Computed values

formula; system; method; remark; 200 eV total electron ionisation (EI) cross-section [Å²]; 500 eV total electron ionisation (EI) cross-section [Å²]; 1000 eV total electron ionisation (EI) cross-section [Å²]
gaseous SiF3(OEt); name: ethoxytrifluorosilane; binary-encounter-Bethe (BEB) theory on G0W0 levels//ωB97X-D3(BJ); not checked against measurements; 10.7; 6.79; 4.24